electron-induced heterolytic cleavage MoOBr4 → MoOBr3⁺ + Br⁻ in the gas phase by PBE0-D3(BJ)//ωB97X-D3(BJ) (remark: not checked against measurements) → thermochemical threshold energy at 0 K 6.46 eV
one N atom replacing one O atom in amorphous In-Ga-Zn oxide (In:Ga:Zn atomic ratio 1:2:1), charge -1, as a nitride ion, with N bonded to Ga at 1.87 Å, Zn at 1.94 Å, Zn at 1.99 Å, In at 2.20 Å by DFT-r2SCAN (remark: a learned potential made the glass) → highest harmonic wavenumber of the defect's atoms, with the host held 706 cm-1, Bader charge of that N -1.56 e
a-SiO2/a-InGaZnO4 interface with a nearby oxygen vacancy, distance to interface 2 = 0.1 Å, in a-SiO2, neighbors 2 × In, 1 × Si, EF − E_VBM(a-InGaZnO4) = 0, μ from the O2 molecule by DFT-r2SCAN (remark: one site in one model; a nearby site is lower; a lower state of another sort isn't counted; not checked against measurements) → formation energy (charge +2) 2.84 eV
beta-Si3N4 (space group P6_3/m), C_i center, overall spin moment 1 μB when the defect charge is -3, 0 μB when it is -4, metastable arrangement when it is -3 by DFT-HSE06 (remark: one charge is never the lowest (negative U); the same atoms are lower as another defect; an unsure charge correction; such barriers missed their lab check, and real ones can be far lower) → classical capture barrier from the configuration-coordinate curves (electron capture at charge -3) 0.01 eV, Marcus capture barrier (electron capture at charge -3) 0.03 eV, Marcus capture barrier (hole capture at charge -4) 1.23 eV
baddeleyite-type HfO2, Ru_Hf center, total spin moment of 1 μB in the -1 charge state and 0 μB in the -2 charge state by DD-r²SCAN (remark: the host also self-traps holes; such values missed their lab check) → emission width at 0 K (hole capture at charge -2) 0.53 eV
HBr-adsorbed bixbyite In2O3(111) (10.1 HBr/nm², initially bare), 1.78 nm^2 surface supercell by r²SCAN+rVV10 (remark: a rebuilt layer, which a real surface needn't reach) → mean Bader charge (added Br bonded to 1 In) -0.54 e, mean Br-In bond length (added Br bonded to 1 In) 2.552 Å
CaCu4In (space group F-43m) by r²SCAN + spin-orbit coupling (remark: not checked against measurements) → Fermi surface area summed over both spins 25.8 Å⁻², mean Fermi velocity 6.26 ×10⁵ m/s, density of states at the Fermi level 0.472 states/(eV atom)
gas-phase dissociative ionization e⁻ + ZrCl(NMe2) → ZrCl⁺ + NMe2 + 2 e⁻ by PBE0-D3(BJ)//ωB97X-D3(BJ) (remark: not checked against measurements; a ground state's spin is unsure) → thermochemical threshold energy at 0 K 10.53 eV
Rh(acac)3 adsorbed on Si-terminated MnP-type RhSi(011) (axes b < a < c), acac: acetylacetonate by r²SCAN+rVV10//rev-vdW-DF2 (remark: the same calculation in rev-vdW-DF2 missed its lab check) → adsorption energy (negative if bound) -2.10 eV, formation energy (against Rh(s), CH4(g), H2O(g) and H2(g)) 16.53 eV
electron-attachment-induced CO loss from gas-phase RuCl(CO) giving RuCl⁻ by PBE0-D3(BJ)//ωB97X-D3(BJ) (remark: not checked against measurements; a ground state's spin is unsure) → thermochemical threshold energy at 0 K 0.69 eV
fluorinated α-Al2O3(0001), with 15.3 F per nm², reaction Al(OiPr)* + 2 F* → Al vacancy + AlF2(OiPr)(g) at a top Al atom (originally bonded to 3 O and 3 F), 1.37 nm² cell by rev-vdW-DF2//r²SCAN+rVV10 (remark: not checked against measurements) → desorption energy of the etch product 4.20 eV
insertion channel of the gas-phase SiH2 + MoO2I2 reaction leading to MoO2(SiH2I)I by collision theory for hard spheres 5 Å across (remark: not checked against measurements; no saddle was found, and the real rate may be far lower; one step's saddle wasn't found in DFT; may be far slower at low pressure) → log10 of an upper bound on the rate constant in cm³ molecule⁻¹ s⁻¹ (100 °C, high-pressure limit) -9.4, log10 of an upper bound on the rate constant in cm³ molecule⁻¹ s⁻¹ (200 °C, high-pressure limit) -9.3, log10 of an upper bound on the rate constant in cm³ molecule⁻¹ s⁻¹ (300 °C, high-pressure limit) -9.3, log10 of an upper bound on the rate constant in cm³ molecule⁻¹ s⁻¹ (400 °C, high-pressure limit) -9.3
amorphous SiO2 surface bearing 4.1 OH groups per nm², reaction O-H* + HfCp(NMe2)3 → O-Hf(C5H5)(NMe2)2* + HNMe2 (HfCp(NMe2)3 = (cyclopentadienyl)tris(dimethylamido)hafnium) at a full inhibitor layer of 2,2,6,6-tetramethyl-3,5-heptanedione (enol) (bound by Hthd + OH* → C11H19O2* + H2O; 1.4 per nm²), less one molecule per cell,, simulation cell cross-section 1.45 nm² by HSE06-D3(BJ)//r²SCAN+rVV10 (remark: not checked against measurements; from a constrained structure, not a true saddle; one patch of a glass that a learned potential made; the slab has a lower form) → transition-state energy (relative to the separated reactants) -1.07 eV, shift of the transition-state energy by the inhibitor (inhibited less uninhibited surface, each at its best site) 0.60 eV
AlClI2* → AlClI* + I* on Al/Sc-terminated Al3Sc(111) by harmonic transition-state theory on RPBE//rev-vdW-DF2 → log10 of the forward rate constant in s⁻¹ (200 °C) 12.5, log10 of the forward rate constant in s⁻¹ (300 °C) 12.6, log10 of the forward rate constant in s⁻¹ (400 °C) 12.6, log10 of the backward rate constant in s⁻¹ (300 °C, per site at unit coverages) 10.0, log10 of the reaction probability per collision from the gas (300 °C) 0.0
the gas-phase dissociative ionization e⁻ + SnMe3(SMe) → SnMe3 + SMe⁺ + 2 e⁻ by PBE0-D3(BJ)//ωB97X-D3(BJ) (remark: not checked against measurements) → thermochemical threshold energy at 0 K 12.14 eV
gaseous BH(OEt), name: ethoxohydridoboron by CCSD(T)//ωB97X-D3(BJ) (remark: not checked against measurements) → vertical ionization energy 7.75 eV, adiabatic ionization energy 6.15 eV, adiabatic electron affinity 0.15 eV, anion vertical detachment energy 0.42 eV
InP (F-43m) with Si replacing 3.12% of the In atoms (6.1×10²⁰ cm⁻³), periodic neutral dopants, pristine r2SCAN+rVV10 cell by DFT-r2SCAN (remark: not checked against measurements) → change from spin-orbit coupling in the Fermi level's depth in the band (undoped host with as many electrons in rigid bands) -0.003 eV
silicon–nitrogen bond rupture in a cluster model of polysilazane or hydrogen-rich nitride, SiH3-NHSiH3, through acid hydrolysis with the H3O⁺ ion in aqueous media, 3 extra explicit H2O, [etchant] = 1 M, associative pathway by DLPNO-CCSD(T)/CBS//B3LYP-D4 plus ωB97M-V/SMD solvation (remark: this method missed its lab check; rough, as its top isn't a saddle; ωB97M-V's Si-N barriers are far below those from measured etch rates) → Gibbs energy barrier at 25 °C (largest rise from the reactants or any minimum reached first) 36.1 kJ/mol, log10 of the Eyring rate per bond in s⁻¹ (25 °C, 1 mol/L of etchant) 6.5
gaseous MoFCl5 by PBE0-D3(BJ) → Mo-F distance (centre to ligand) 1.845 Å, shortest Mo-Cl distance (centre to ligand) 2.260 Å, longest Mo-Cl distance (centre to ligand) 2.274 Å, intrinsic atomic orbital charge on the central Mo 1.45 e, Bader charge on the central Mo 2.50 e
the aqueous equilibrium [TeOF2(OH)3]⁻ + HF ⇌ [TeOF3(OH)2]⁻ + H2O by ωB97M-V/SMD//B3LYP-D4 with no outer waters (remark: not checked against measurements, and ωB97M-V/SMD's mean absolute error on binding constants is 8.1 log units) → log10 of the equilibrium constant at 25 °C 4.0, standard Gibbs energy of reaction at 25 °C -23.0 kJ/mol
gaseous PMe, name: methylphosphorus by binary-encounter-Bethe (BEB) theory on Hartree-Fock orbitals with an ωB97M-V threshold (remark: not checked against measurements) → peak total electron-impact ionization cross section 6.97 Å², electron energy at the peak of the ionization cross section 62 eV
wz-Al0.75Sc0.25N with Si and compensating vacancies on 18.8% and 6.25% of the cation lattice sites, respectively, fully relaxed Al24Sc12Si9N48 supercell, one special quasi-random structure by DFT-HSE06 → static permittivity perpendicular to c (at fixed strain) 9.22, static permittivity along c (at fixed strain) 16.06
cubic BAs, Mo_B center, net charge -1 per defect, number density 1 x 10^20/cm^3, scattering by free charge carriers excluded by PBEsol (partly with r²SCAN force constants) + T-matrix and Boltzmann transport (remark: the same calculation in r2SCAN missed its lab check on dopants that give free carriers; from a small supercell, whose images affect the defect strongly) → lattice thermal conductivity at 200 K 165 W/(m K), lattice thermal conductivity at 400 K 108 W/(m K), lattice thermal conductivity at 600 K 86.1 W/(m K)
free-standing 2H-WS2 monolayer with Mn at the S site by DFT-HSE06 (remark: such sites, shapes and spins missed their lab check) → Bader charge of the Mn atom (charge -1) 0.72 e